Simulation summary

At the r2SCAN+rVV10 level, In5SbSe2Te7 in P3m1 shows an enthalpy of formation of -0.38 eV per atom.

At the SevenNet-l3i5 (machine-learned potential) level, FeBiBr in Pmn2₁ shows an enthalpy of formation of -0.04 eV per atom.

According to DFT-PBE, LaAl₂C in P6₂22 has an enthalpy of formation of -0.02 eV per atom.

According to SevenNet-0 (machine-learned potential), LaInGa in P-6m2 has an enthalpy of formation of -0.56 eV per atom.

According to DFT-r2SCAN, Y₂GaP₃ in P-6m2 has an enthalpy of formation of -1.00 eV per atom.

According to revPBE, BaSnHf₂O₆ in Pmm2 (remark: doubtful: it includes the strain energy of another functional's geometry) has an enthalpy of formation of -2.70 eV per atom.

According to PBE+D3(BJ), Al₃B₃N₄As₂ in P3m1 (remark: doubtful) has an enthalpy of formation of -0.07 eV per atom.

At the rSCAN level, Nb₃AlC₂ in P6₃/mmc (remark: doubtful: it includes the strain energy of another functional's geometry) shows an enthalpy of formation of -0.70 eV per atom.